Compound & System & Functional & Remark & Result \\
\hline
Cl-passivated 2×1 Si(100) surface with each dimer atom capped by a single Cl & one impact of a neutral 5 eV F atom, incident along the normal, on a line that passes 1.91 Å from Si 1.2 Å below the top and 0.14 Å from Si 2.5 Å below the top, slab at 0 K, at the moment of the greatest force on the projectile & r2SCAN molecular dynamics & the total energy wasn't well conserved; one trajectory, not a mean & kinetic energy of the projectile 0.78 eV \\
fluorinated monoclinic HfO2(-111), with 18.3 F per nm², after adding 6.1 HF per nm² & one impact of a neutral 50 eV Ar atom, incident along the normal, on a line that passes 1.12 Å from H 2.2 Å below the top and 0.58 Å from O 2.9 Å below the top, slab at 0 K, depths below the host's highest atom, negative above it & r2SCAN molecular dynamics & the total energy wasn't well conserved; one trajectory, not a mean & kinetic energy of the projectile (at 269.9 fs) 5.50 eV \\